First-principles data

CrB-type SrSi
functional: r²SCAN
elastic constant (C11): 90.8 GPa
elastic constant (C12): 29.0 GPa
elastic constant (C13): 27.0 GPa
elastic constant (C22): 77.8 GPa
elastic constant (C23): 21.7 GPa
elastic constant (C33): 100 GPa